Computed values

With r²SCAN+rVV10 shifted to the HSE06 gap, we obtain for C6H6FN (Pca2_1) a refractive index in the long-wavelength limit of 1.80, an electronic part of the relative permittivity (εel) of 3.23, an optical constant n at 589 nm of 1.85, a long-wavelength birefringence of 0.088, a Δn at 589 nm of 0.101 and an Abbe number of 19.

With DFT-r2SCAN, we obtain for Sn2In4Ba (Cmmm) a C11 of 34.0 GPa, a C12 of 35.7 GPa, a C13 of 42.6 GPa, a C22 of 57.6 GPa, a C23 of 29.9 GPa and a C33 of 36.9 GPa.